Formula & Symmetry & System & Functional & Result \\
\hline
W₅MoAl₂ & No. 115 & Sn atom occupying an Al lattice site (Sn_Al), 1 of 8 replaced & PBEsol & density of electronic states g(E) within roughly 0.4 eV on either side of the Fermi level 0.418 states/eV per atom \\
YRu₂GeP & No. 107 & Ni atom occupying a Ru lattice site (Ni_Ru), 1 of 10 replaced & SG4 & density of electronic states g(E) within roughly 0.4 eV on either side of the Fermi level 0.421 states/eV per atom \\
Au₃GaAl₂ & No. 11 & neutral Al antisite on the Ga site (Al_Ga), 24-atom supercell & r2SCAN+D3(BJ)+SOC & density of electronic states g(E) within roughly 0.4 eV on either side of the Fermi level 0.257 states/eV per atom \\
Cu3Au-type Pt₃Sn & - & Ni atom occupying a Sn lattice site (Ni_Sn), 1 of 8 replaced & r2SCAN & density of electronic states g(E) within roughly 0.4 eV on either side of the Fermi level 0.513 states/eV per atom; spin polarization near the Fermi level -23.24 %; maximum site-projected spin moment 1.264 μB \\